{"compound": "Cs3TlK4S4", "space_group": "Pm", "method": "r²SCAN", "formation enthalpy [eV per atom]": -1.15}
{"compound": "TaCo2Al5", "space_group": "I4/mmm", "method": "GGA-PBEsol", "formation enthalpy [eV per atom]": -0.46}
{"compound": "Sc6IrO12", "space_group": "R-3", "method": "GGA-PBEsol", "formation enthalpy [eV per atom]": -3.01}
{"compound": "Nb6Cu7", "space_group": "R-3m", "method": "HSE", "remark": "doubtful: it includes the strain energy of another functional's geometry", "formation enthalpy [eV per atom]": 0.12}
{"compound": "lacunar spinel V4GaS8", "space_group": "F-43m", "method": "PET-OMat-S (machine-learned potential)", "formation enthalpy [eV per atom]": -0.92}
{"compound": "TiB", "space_group": "Cmcm", "method": "PET-MAD-S 1.6 (machine-learned potential)", "formation enthalpy [eV per atom]": -0.92, "observed": "TiB (Pnma): formation enthalpy -160 kJ/mol (298 K)"}
{"compound": "Ti2B", "space_group": "C2/m", "method": "rSCAN", "remark": "doubtful: it includes the strain energy of another functional's geometry", "formation enthalpy [eV per atom]": -0.58}
{"compound": "Sn3SiO8", "space_group": "P3m1", "method": "HSE", "formation enthalpy [eV per atom]": -1.67}
{"compound": "ZrSnSSe3", "space_group": "Pm", "method": "r²SCAN", "remark": "doubtful: it includes the strain energy of another functional's geometry", "formation enthalpy [eV per atom]": -1.01}
{"compound": "Nb3Rh7", "space_group": "C2/m", "method": "HSE", "remark": "doubtful: it includes the strain energy of another functional's geometry", "formation enthalpy [eV per atom]": -0.67}
{"compound": "Ta2Ru", "space_group": "P4/mmm", "method": "r2SCAN-L", "remark": "doubtful: it includes the strain energy of another functional's geometry", "formation enthalpy [eV per atom]": -0.28}
{"compound": "SnPtS2Se2", "space_group": "C2/m", "system": "sheet, 1L", "method": "PET-OMat-S+D3(BJ) (machine-learned potential)", "formation enthalpy [eV per atom]": -0.34}